Relaxed structures from a DFT study of Ge on Al's site at the Sb core of the 30° Shockley partial in AlSb (F-43m)

They can include metastable forms and reference structures, such as a clean host or a free molecule. Learned potentials proposed many of the starting structures, and made any amorphous part.

The defect in the dipole's cell (Al287GeSb288, charge +1), relaxed in r2SCAN:
576
Lattice="23.3494 -21.4254 1.0394 22.1577 21.4254 -0.9375 0 0 17.4789" pbc="T T T"
Sb 13.617 10.246 -0.401
Al 16.157 11.127 -0.265
Al 31.303 11.149 -0.337
Sb 18.731 6.683 -0.215
Sb 26.316 6.674 -0.181
Al 21.261 7.564 -0.18
Al 28.832 7.562 -0.24
Sb 21.237 10.242 -0.195
Sb 28.798 10.236 -0.247
Al 23.763 11.13 -0.191
Sb 16.187 13.811 -0.235
Sb 23.773 13.809 -0.151
Al 18.725 14.695 -0.16
Al 26.294 14.705 -0.192
Al 18.795 4.007 -0.142
Al 26.392 4 -0.119
Sb 18.796 17.374 -0.062
Sb 26.347 17.382 -0.093
Al 16.48 0.449 0.017
Al 24.01 0.436 0.038
Al 21.333 18.282 -0.036
Sb 13.987 -0.452 0.091
Al 14.116 -3.113 0.287
Al 29.276 -3.12 0.252
Sb 31.918 -7.566 0.421
Sb 11.625 -4.096 0.444
Sb 34.467 -3.915 0.416
Al 11.656 -6.765 0.481
Al 34.448 -6.62 0.523
Sb 9.139 -7.618 0.623
Al 6.699 -3.1 0.743
Al 37.025 -3.073 0.91
Sb 6.817 -0.429 0.966
Al 4.329 0.474 1.032
Sb 44.883 -0.463 1.187
Al 42.389 0.45 1.248
Sb 4.627 3.137 1.32
Sb 37.2 -0.414 1.381
Al 7.206 3.986 1.402
Sb 7.253 6.673 1.502
Al 37.584 4.077 1.618
Sb 37.629 6.739 1.66
Al 9.802 7.538 1.698
Sb 12.411 3.039 1.834
Sb 35.079 3.253 1.813
Al 32.593 7.623 1.804
Sb 32.573 10.285 1.825
Al 12.348 11.166 1.759
Al 14.942 3.978 1.949
Sb 14.904 6.664 1.866
Sb 30.1 6.682 1.937
Sb 17.431 10.239 1.932
Al 27.543 11.126 1.947
Sb 10.291 -0.652 1.987
Al 30.166 4.005 2.004
Sb 22.53 6.675 2.013
Al 17.44 7.557 1.956
Al 25.053 7.561 2.003
Sb 25.023 10.238 1.991
Al 19.964 11.126 1.987
Sb 19.986 13.807 2.026
Sb 27.537 13.805 1.982
Al 22.515 14.701 2.042
Sb 32.748 -0.457 2.118
Sb 20.076 3.116 2.064
Sb 27.66 3.108 2.069
Al 22.6 3.999 2.078
Sb 22.578 17.379 2.139
Al 25.104 18.294 2.109
Sb 25.31 -0.459 2.216
Al 20.217 0.444 2.222
Al 27.821 0.435 2.179
Sb 17.698 -0.444 2.251
Al 12.696 0.388 2.269
Sb 20.404 -18.297 2.398
Al 22.925 -17.389 2.36
Sb 23.001 -14.713 2.445
Al 23.001 -6.688 2.445
Sb 22.935 -4.014 2.369
Al 17.871 -3.114 2.384
Al 25.458 -3.131 2.377
Al 17.981 -13.804 2.506
Al 25.531 -13.822 2.457
Sb 17.987 -11.134 2.53
Sb 25.556 -11.145 2.484
Al 28.091 -10.266 2.532
Al 20.504 -10.248 2.482
Sb 20.48 -7.574 2.459
Sb 28.081 -7.587 2.499
Al 15.424 -6.694 2.533
Sb 15.365 -4.02 2.468
Sb 30.57 -4.016 2.478
Al 33.095 -3.081 2.532
Al 30.613 -6.694 2.581
Al 35.058 0.714 2.627
Sb 33.172 -11.187 2.689
Al 12.934 -10.265 2.656
Sb 12.914 -7.593 2.666
Sb 35.72 -7.56 2.74
Ge 10.399 -3.174 2.656
Al 7.905 -6.764 2.837
Sb 7.904 -4.085 2.903
Al 38.267 -6.706 2.978
Sb 38.328 -4.025 3.072
Al 40.889 -3.148 3.168
Sb 3.11 -0.45 3.224
Al 8.193 0.416 3.193
Al 0.609 0.458 3.3
Sb 41.149 -0.478 3.413
Al 38.653 0.395 3.52
Sb 8.491 3.076 3.601
Sb 38.809 3.095 3.754
Al 11.066 3.904 3.95
Sb 11.076 6.61 3.918
Al 36.37 7.621 3.856
Al 33.876 4.18 4.005
Sb 33.835 6.819 3.996
Al 13.608 7.546 4.027
Sb 13.615 10.244 3.969
Al 31.314 11.131 4.036
Al 28.836 7.568 4.126
Sb 28.8 10.24 4.123
Al 16.153 11.131 4.106
Sb 16.179 13.818 4.137
Sb 16.25 3.107 4.172
Sb 31.433 3.105 4.177
Al 18.785 3.997 4.23
Al 26.391 3.997 4.246
Sb 18.724 6.673 4.155
Sb 26.322 6.672 4.185
Al 21.254 7.558 4.19
Sb 21.234 10.237 4.173
Al 23.76 11.126 4.179
Sb 23.774 13.806 4.217
Al 18.718 14.697 4.213
Al 26.296 14.699 4.187
Al 31.53 0.408 4.327
Sb 23.878 3.108 4.271
Sb 18.782 17.376 4.317
Sb 26.357 17.378 4.263
Al 21.32 18.283 4.334
Sb 21.526 -0.452 4.396
Sb 29.03 -0.463 4.407
Al 16.404 0.442 4.425
Al 24.037 0.436 4.385
Sb 24.175 -18.289 4.539
Al 26.717 -17.388 4.549
Al 21.661 -3.124 4.541
Sb 13.875 -0.464 4.546
Al 19.15 -17.399 4.596
Sb 26.792 -14.711 4.643
Al 21.741 -13.822 4.636
Sb 24.269 -7.58 4.639
Al 19.214 -6.688 4.641
Sb 19.147 -4.015 4.566
Sb 26.739 -4.025 4.584
Al 14.11 -3.121 4.648
Al 29.265 -3.127 4.628
Sb 19.223 -14.72 4.676
Al 29.336 -13.833 4.713
Sb 21.761 -11.145 4.664
Sb 29.368 -11.148 4.731
Al 16.725 -10.251 4.722
Al 24.287 -10.257 4.664
Sb 16.7 -7.581 4.702
Al 26.799 -6.701 4.67
Sb 14.214 -11.146 4.811
Al 31.909 -10.259 4.849
Sb 31.922 -7.563 4.79
Sb 34.485 -3.912 4.78
Al 11.633 -6.725 4.858
Al 34.455 -6.619 4.889
Sb 11.604 -4.026 4.897
Sb 9.135 -7.627 5.017
Al 6.722 -3.136 5.166
Al 35.11 0.714 5.245
Al 37.065 -3.106 5.258
Sb 6.906 -0.466 5.355
Al 4.404 0.464 5.41
Sb 44.834 -0.46 5.563
Al 42.333 0.45 5.645
Sb 37.425 -0.48 5.727
Sb 4.636 3.135 5.691
Al 7.199 4.007 5.769
Al 37.607 4.08 5.949
Sb 7.251 6.688 5.867
Sb 37.636 6.739 6.018
Sb 35.118 3.23 6.137
Al 9.801 7.544 6.068
Al 12.348 11.168 6.129
Sb 12.396 3.042 6.218
Sb 14.899 6.659 6.239
Al 32.586 7.627 6.209
Sb 32.572 10.285 6.215
Al 14.941 3.972 6.328
Al 30.155 4.008 6.342
Sb 30.093 6.684 6.306
Al 17.438 7.553 6.326
Sb 17.429 10.235 6.299
Al 27.535 11.111 6.321
Sb 20.084 3.114 6.429
Sb 27.65 3.107 6.438
Al 22.606 3.997 6.446
Sb 22.531 6.672 6.38
Al 25.052 7.555 6.37
Sb 25.016 10.229 6.361
Al 19.963 11.121 6.355
Sb 19.987 13.801 6.392
Sb 27.522 13.782 6.361
Al 22.514 14.697 6.409
Sb 32.96 -0.398 6.476
Sb 22.58 17.375 6.497
Al 25.105 18.289 6.472
Sb 17.763 -0.456 6.574
Sb 25.279 -0.464 6.596
Al 20.264 0.445 6.564
Al 27.779 0.433 6.575
Al 22.917 -17.388 6.732
Sb 22.931 -4.017 6.739
Al 17.878 -3.127 6.74
Al 25.453 -3.134 6.748
Sb 20.392 -18.296 6.772
Sb 22.996 -14.712 6.816
Al 25.527 -13.818 6.826
Sb 20.478 -7.575 6.829
Al 22.998 -6.691 6.816
Sb 15.373 -4.042 6.822
Sb 30.594 -3.993 6.844
Al 12.648 0.418 6.79
Al 17.985 -13.803 6.87
Sb 17.987 -11.134 6.899
Sb 25.557 -11.14 6.854
Al 28.093 -10.258 6.906
Al 20.504 -10.248 6.851
Sb 28.09 -7.577 6.87
Al 15.436 -6.713 6.891
Al 30.625 -6.677 6.949
Al 33.126 -3.048 6.89
Al 12.942 -10.295 7.004
Sb 12.934 -7.634 6.995
Sb 33.172 -11.184 7.059
Sb 35.715 -7.558 7.112
Al 7.875 -6.765 7.227
Al 10.361 -3.243 7.197
Sb 7.867 -4.107 7.33
Al 38.261 -6.702 7.358
Sb 38.309 -4.018 7.468
Al 40.866 -3.136 7.546
Sb 3.105 -0.452 7.562
Al 0.615 0.462 7.636
Al 8.002 0.48 7.633
Sb 41.053 -0.457 7.821
Sb 10.379 -0.65 7.866
Al 38.545 0.475 7.974
Sb 8.463 3.114 7.979
Sb 38.785 3.15 8.138
Al 36.372 7.601 8.222
Al 11.061 3.918 8.333
Sb 11.069 6.62 8.291
Sb 13.615 10.246 8.338
Al 33.871 4.053 8.351
Sb 33.859 6.723 8.356
Al 13.607 7.55 8.398
Al 31.3 11.141 8.41
Sb 16.281 3.113 8.538
Sb 31.394 3.13 8.537
Sb 18.734 6.684 8.524
Al 28.83 7.555 8.501
Sb 21.234 10.239 8.544
Sb 28.796 10.227 8.496
Al 16.155 11.126 8.473
Sb 16.184 13.81 8.502
Al 31.607 0.468 8.618
Sb 23.878 3.106 8.643
Al 18.804 4.01 8.596
Al 26.392 3.997 8.619
Sb 26.315 6.67 8.557
Al 21.262 7.563 8.559
Al 23.758 11.124 8.55
Sb 23.762 13.801 8.59
Al 18.722 14.694 8.577
Al 26.28 14.694 8.56
Sb 26.31 17.369 8.648
Sb 29.099 -0.454 8.744
Sb 18.791 17.373 8.673
Al 21.327 18.281 8.695
Sb 21.515 -0.454 8.774
Al 24.02 0.434 8.766
Al 16.573 0.454 8.768
Sb 24.177 -18.287 8.904
Al 26.717 -17.385 8.919
Sb 19.142 -4.019 8.934
Al 21.656 -3.126 8.909
Sb 14.116 -0.488 8.851
Al 19.145 -17.39 8.971
Sb 19.218 -14.713 9.049
Sb 26.791 -14.709 9.01
Al 21.738 -13.818 9.007
Sb 21.761 -11.141 9.035
Al 24.287 -10.253 9.035
Sb 24.271 -7.576 9.009
Al 19.209 -6.692 9.012
Al 26.802 -6.695 9.039
Sb 26.745 -4.017 8.952
Al 14.144 -3.167 9.024
Al 29.275 -3.122 8.992
Al 29.337 -13.839 9.09
Sb 29.367 -11.153 9.104
Al 16.719 -10.261 9.092
Sb 16.696 -7.59 9.074
Sb 14.207 -11.16 9.18
Al 31.906 -10.259 9.219
Sb 31.917 -7.563 9.161
Al 11.69 -6.863 9.226
Sb 11.714 -4.235 9.23
Sb 34.468 -3.914 9.155
Al 34.449 -6.619 9.262
Sb 9.142 -7.63 9.386
Al 6.656 -3.132 9.536
Al 37.027 -3.072 9.648
Sb 6.716 -0.45 9.755
Al 4.263 0.484 9.805
Sb 44.87 -0.463 9.909
Al 42.378 0.453 9.98
Sb 37.199 -0.412 10.118
Sb 4.616 3.143 10.07
Al 7.194 3.995 10.172
Sb 7.247 6.679 10.251
Al 37.581 4.082 10.358
Sb 37.625 6.743 10.403
Al 9.797 7.544 10.445
Al 32.59 7.615 10.545
Al 12.348 11.168 10.499
Sb 12.446 3.068 10.568
Sb 35.077 3.251 10.552
Sb 14.916 6.679 10.605
Sb 32.575 10.273 10.568
Al 14.974 4 10.689
Al 30.163 4 10.746
Sb 30.098 6.676 10.678
Al 17.45 7.567 10.695
Al 25.054 7.559 10.743
Sb 17.433 10.246 10.671
Sb 25.019 10.233 10.731
Al 19.965 11.128 10.727
Al 27.537 11.119 10.688
Sb 27.531 13.79 10.725
Sb 10.447 -0.678 10.838
Sb 20.089 3.118 10.8
Sb 27.656 3.105 10.809
Al 22.608 4.002 10.816
Sb 22.534 6.676 10.751
Sb 19.979 13.807 10.766
Al 22.506 14.697 10.783
Sb 32.745 -0.458 10.858
Al 27.816 0.432 10.92
Sb 22.555 17.374 10.878
Al 25.075 18.285 10.851
Sb 17.788 -0.454 10.98
Sb 25.305 -0.459 10.956
Al 12.845 0.44 10.989
Al 20.277 0.449 10.957
Sb 20.398 -18.294 11.136
Al 22.919 -17.385 11.097
Sb 22.93 -4.014 11.109
Al 17.894 -3.127 11.121
Al 25.454 -3.131 11.117
Sb 22.997 -14.71 11.185
Al 17.978 -13.804 11.247
Al 25.527 -13.82 11.196
Sb 25.553 -11.143 11.224
Al 20.501 -10.247 11.223
Sb 20.476 -7.573 11.2
Sb 28.079 -7.585 11.241
Al 22.998 -6.688 11.186
Sb 15.399 -4.044 11.209
Sb 30.568 -4.015 11.219
Sb 17.983 -11.133 11.273
Al 28.089 -10.265 11.277
Al 15.439 -6.715 11.268
Al 30.612 -6.693 11.322
Al 33.094 -3.082 11.272
Sb 33.171 -11.183 11.43
Al 12.952 -10.319 11.394
Sb 12.953 -7.669 11.405
Al 10.429 -3.302 11.386
Al 35.056 0.714 11.368
Sb 35.719 -7.559 11.479
Al 7.883 -6.74 11.586
Al 38.267 -6.705 11.717
Sb 7.897 -4.079 11.666
Sb 38.328 -4.024 11.812
Al 40.889 -3.147 11.906
Al 8.169 0.405 11.889
Sb 3.033 -0.457 11.966
Al 0.554 0.467 12.038
Sb 41.147 -0.476 12.15
Al 38.648 0.399 12.264
Sb 8.518 3.055 12.337
Sb 38.804 3.099 12.496
Al 36.371 7.618 12.608
Al 11.095 3.905 12.697
Al 33.874 4.177 12.747
Sb 11.081 6.612 12.654
Sb 33.835 6.816 12.738
Sb 13.616 10.249 12.708
Al 13.613 7.553 12.765
Al 16.154 11.135 12.845
Al 31.312 11.139 12.772
Sb 16.279 3.117 12.908
Sb 31.431 3.104 12.918
Sb 18.735 6.683 12.894
Sb 26.323 6.672 12.926
Al 21.262 7.564 12.929
Al 28.836 7.567 12.867
Sb 21.236 10.24 12.913
Sb 28.802 10.238 12.862
Al 23.76 11.128 12.919
Sb 16.177 13.821 12.877
Al 26.287 14.702 12.921
Sb 23.879 3.109 13.013
Al 18.804 4.008 12.966
Al 26.39 3.997 12.988
Sb 23.768 13.805 12.956
Al 18.716 14.698 12.954
Sb 26.334 17.377 13.004
Sb 29.024 -0.463 13.149
Al 24.042 0.437 13.134
Al 31.525 0.407 13.068
Al 16.506 0.451 13.133
Sb 18.778 17.378 13.061
Al 21.315 18.282 13.079
Sb 14.028 -0.468 13.218
Sb 21.537 -0.451 13.154
Sb 24.162 -18.285 13.279
Al 19.146 -17.397 13.336
Al 26.705 -17.381 13.296
Sb 19.148 -4.015 13.319
Sb 26.734 -4.024 13.325
Al 21.661 -3.123 13.287
Sb 19.22 -14.718 13.417
Sb 26.787 -14.706 13.384
Al 21.739 -13.82 13.377
Sb 21.758 -11.143 13.406
Al 24.284 -10.255 13.405
Sb 24.265 -7.579 13.38
Al 19.214 -6.687 13.387
Al 26.796 -6.699 13.411
Al 14.12 -3.143 13.376
Al 29.261 -3.126 13.369
Al 29.335 -13.837 13.466
Sb 29.368 -11.151 13.475
Al 16.724 -10.25 13.468
Sb 16.701 -7.581 13.454
Sb 31.922 -7.562 13.53
Sb 34.486 -3.912 13.52
Sb 14.216 -11.15 13.574
Al 31.908 -10.259 13.591
Al 11.672 -6.771 13.575
Al 34.455 -6.619 13.629
Sb 11.659 -4.12 13.591
Sb 9.148 -7.623 13.743
Al 6.686 -3.116 13.877
Al 37.067 -3.105 14
Al 35.112 0.714 13.983
Sb 6.821 -0.44 14.058
Al 4.334 0.473 14.127
Sb 44.819 -0.46 14.315
Al 42.318 0.45 14.394
Sb 4.632 3.134 14.426
Sb 37.427 -0.48 14.471
Al 7.219 3.964 14.519
Sb 7.258 6.657 14.608
Al 37.607 4.082 14.696
Sb 37.636 6.742 14.769
Al 9.803 7.535 14.807
Sb 12.441 3.06 14.944
Sb 35.119 3.231 14.877
Al 32.586 7.63 14.949
Al 12.347 11.167 14.869
Sb 10.293 -0.602 15.011
Sb 14.914 6.678 14.974
Sb 30.094 6.685 15.047
Sb 17.435 10.245 15.038
Sb 32.573 10.288 14.951
Al 14.963 3.996 15.059
Al 30.154 4.009 15.083
Sb 22.534 6.675 15.121
Al 17.448 7.565 15.063
Al 25.055 7.56 15.11
Sb 25.021 10.235 15.099
Al 19.968 11.127 15.095
Al 27.539 11.122 15.055
Sb 19.989 13.806 15.133
Sb 27.532 13.794 15.09
Al 22.516 14.7 15.149
Sb 32.96 -0.398 15.214
Sb 20.085 3.118 15.172
Sb 27.65 3.108 15.179
Al 22.607 4.001 15.188
Sb 22.581 17.377 15.245
Al 25.107 18.29 15.212
Sb 25.277 -0.462 15.347
Sb 17.761 -0.448 15.338
Al 20.261 0.448 15.321
Al 27.776 0.434 15.32
Al 12.688 0.406 15.353
Sb 20.386 -18.297 15.512
Al 22.911 -17.387 15.473
Sb 22.929 -4.015 15.485
Al 17.873 -3.12 15.493
Al 25.451 -3.132 15.491
Sb 22.995 -14.711 15.557
Al 17.985 -13.8 15.615
Al 25.525 -13.817 15.569
Sb 17.986 -11.13 15.646
Sb 25.556 -11.139 15.594
Al 28.093 -10.257 15.647
Al 20.503 -10.245 15.595
Sb 20.475 -7.572 15.576
Sb 28.089 -7.576 15.609
Al 15.431 -6.696 15.639
Al 22.996 -6.689 15.559
Sb 15.366 -4.024 15.576
Sb 30.594 -3.993 15.583
Al 33.125 -3.048 15.629
Al 30.625 -6.677 15.689
Al 10.366 -3.12 15.744
Sb 33.172 -11.19 15.798
Al 12.94 -10.278 15.766
Sb 12.928 -7.613 15.76
Sb 35.715 -7.559 15.852
Al 7.883 -6.732 15.94
Sb 7.896 -4.074 16.024
Al 38.26 -6.703 16.1
Sb 38.309 -4.02 16.21
Al 40.866 -3.137 16.292
Sb 3.099 -0.452 16.303
Al 8.218 0.397 16.295
Al 0.607 0.463 16.388
Sb 41.054 -0.459 16.573
Al 38.548 0.471 16.717
Sb 8.502 3.062 16.718
Sb 38.788 3.146 16.879
Sb 11.079 6.613 17.026
Al 36.37 7.613 16.971
Al 11.075 3.907 17.056
Al 33.873 4.056 17.092
Sb 33.86 6.727 17.096
Al 13.61 7.55 17.134
Sb 16.268 3.116 17.278
Sb 31.397 3.133 17.275
Al 31.61 0.469 17.357
Sb 23.877 3.108 17.385
Sb 21.499 -0.451 17.534
Sb 29.103 -0.453 17.483
Sb 24.177 -18.287 17.642
Al 19.147 -17.392 17.715
Al 26.719 -17.386 17.653
Sb 26.794 -14.71 17.749
Al 21.74 -13.82 17.749
Sb 24.273 -7.577 17.748
Sb 19.137 -4.011 17.686
Sb 26.747 -4.017 17.692
Al 21.652 -3.123 17.656
Sb 19.221 -14.714 17.789
Al 29.343 -13.846 17.821
Sb 29.37 -11.158 17.839
Sb 21.763 -11.142 17.775
Al 16.717 -10.25 17.837
Al 24.288 -10.253 17.775
Sb 16.689 -7.577 17.822
Al 19.204 -6.685 17.758
Al 26.803 -6.694 17.778
Sb 14.202 -11.143 17.938
Al 31.908 -10.263 17.957
